{"formula": "GaO", "sg": "Pnnm, orthorhombic", "xc": "HSE06", "computed band gap [eV]": 2.61}
{"formula": "Sr9Bi3Ir8O36", "sg": "R3, rhombohedral", "xc": "r2SCAN", "E_form [eV atom⁻¹]": -1.63}
{"formula": "Sc5Ir4Ga", "sg": "P4/m, tetragonal", "xc": "r2SCAN", "bulk modulus [GPa]": 156}
{"formula": "Zn3In3Al4SnSbN12", "sg": "P1, triclinic", "xc": "r2SCAN", "computed band gap [eV]": 1.26}
{"formula": "Ba4Ga6O13", "sg": "I-43m, cubic", "xc": "HSE06", "computed band gap [eV]": 4.00}
{"formula": "WNiP8", "sg": "P-31c, trigonal", "case": "(0001) slab, NM calculation", "xc": "r2SCAN", "work function φ [eV]": 4.68}
{"formula": "KLiAgSbS4", "sg": "P31, trigonal", "case": "(10-14) slab", "xc": "r2SCAN+rVV10", "E_surf [J m⁻²]": 0.43}
{"formula": "Ru3Si", "sg": "P4/mmm, tetragonal", "xc": "r2SCAN", "transport spin polarization (negative if minority spins dominate) [%]": 0.00, "ωp,min over all directions [eV]": 4.93, "largest principal plasma frequency [eV]": 6.28, "ρλ product [10⁻¹⁶ Ω m²]": 8.4, "minimum ρλ over the transport axes [10⁻¹⁶ Ω m²]": 7.4, "ρ × λ (worst-case axis) [10⁻¹⁶ Ω m²]": 11.4}